r2SCAN+rVV10 predicts that B-doped layered hexagonal GaN (8.33% of cation sites, layers held flat) (epitaxial constraint: wurtzite-phase (0001), biaxial strain +2%, single quasirandom configuration, Ga44B4N48) (remark: not checked against measurements) has a relative energy with respect to the wurtzite film of 416.0 meV per formula unit.
r²SCAN predicts that layered hexagonal (held flat) AlN with In on 8.33% of the cation sites (clamped to the wurtzite phase's (0001) plane at +1% biaxial strain, one quasi-random Al44In4N48 cell) (remark: not checked against measurements) has a relative energy with respect to the wurtzite film of 402.6 meV per formula unit.
HSE06 on r2SCAN+rVV10 geometries gives layered hexagonal (held flat) Al0.67Sc0.33N with La on 8.33% of the cation sites (clamped to the wurtzite phase's (0001) plane at +1% biaxial strain, one quasi-random Al28Sc16La4N48 cell) (remark: not checked against measurements) a relative energy with respect to the wurtzite film of 243.4 meV per formula unit.
r2SCAN+rVV10 predicts that Gd-doped layered hexagonal GaN (8.33% of cation sites, layers held flat) (epitaxial constraint: wurtzite-phase (0001), biaxial strain +3%, single quasirandom configuration, Ga44Gd4N48) (remark: not checked against measurements) has a relative energy with respect to the wurtzite film of 380.5 meV per formula unit.